First-principles data

| Crystal | Case | Method | Remark | Result |
|---|---|---|---|---|
| substrate-free HfO2 film 8 cation layers thick, cut parallel to the (112) plane of the tetragonal P42/nmc crystal | Miller indices referred to a 3.6 × 3.6 × 5.2 Å cell, 1 NH3 adsorbed per 36 Å² surface cell on each side | r2SCAN+rVV10 | the same calculation in HSE06 missed its lab check; it may have no barrier to the lower form; sensitive to the arrangement of H; only metastable; the k-mesh can miss a band edge | E_vac − E_VBM(bulk) averaged over both surfaces 7.42 eV |
| a free-standing (-111) film of 5 cation layers cut from monoclinic (P21/c) ZrO2 | with 2 H2O taken up on each face per 44 Å² cell | r2SCAN+rVV10 | the same calculation in HSE06 missed its lab check; sensitive to the arrangement of H; the k-mesh can miss a band edge | E_vac − E_VBM(bulk) averaged over both surfaces 6.62 eV |
| unsupported (101) nanosheet comprising 8 cationic layers of orthorhombic Pca21-Hf0.5Zr0.5O2 | c-axis polarization, plane-by-plane Hf/Zr alternation, top and bottom each with 1 NH in place of O per 37 Å² cell | r2SCAN+rVV10 | the same calculation in HSE06 missed its lab check; sensitive to the arrangement of H; the k-mesh can miss a band edge | bulk-based ionization potential (IP) of the positive polar face 5.40 eV; ionisation potential from the bulk valence band maximum at the negatively polarised face 6.99 eV |